Simulation summary

Q: What does PBEsol+SOC give for the neutral P vacancy (site 3 of 3) in rhombohedral Al2B2P3Sb (R3m) (32-atom cell)?
A: The net spin moment of the cell is 0.900 μB, the largest spin moment on one atom is 0.264 μB and the largest orbital moment on one atom, in size is 0.000 μB.

Task: estimate the DFT (PBEsol) result for the (0 1 0) orthorhombic Sc2MnRh3 surface (Cmmm) (19.7 Å film).
Answer: magnetic moment 0.72 μB/atom